Calculated properties

formula, symmetry, method, net magnetization [μB per atom]
YAlTeO6, P312, r2SCAN, 0.00